{"formula": "Mg2Ir5ZnB2", "sg": "P4/mbm", "xc": "DFT-r2SCAN", "reflectance (λ = 450 nm) [%]": 45, "reflectance (λ = 550 nm) [%]": 40, "reflectance (λ = 633 nm) [%]": 47, "reflectance (λ = 650 nm) [%]": 50}
{"formula": "Hf2ZrN2", "sg": "R-3m", "xc": "DFT-r2SCAN", "reflectance (λ = 450 nm) [%]": 48, "reflectance (λ = 550 nm) [%]": 52, "reflectance (λ = 633 nm) [%]": 59, "reflectance (λ = 650 nm) [%]": 59}
{"formula": "NiIn4", "sg": "Im-3m", "xc": "DFT-r2SCAN", "reflectance (λ = 450 nm) [%]": 67, "reflectance (λ = 550 nm) [%]": 64, "reflectance (λ = 633 nm) [%]": 71, "reflectance (λ = 650 nm) [%]": 73}
{"formula": "Sr3IrGa", "sg": "Pmmn", "xc": "DFT-r2SCAN", "reflectance (λ = 450 nm) [%]": 41, "reflectance (λ = 550 nm) [%]": 41, "reflectance (λ = 633 nm) [%]": 48, "reflectance (λ = 650 nm) [%]": 49}